ordered Cd₀.₅Hg₀.₂₅Mg₀.₂₅Te (Cm) by DFT-PBEsol -> heat of formation -0.4 eV atom⁻¹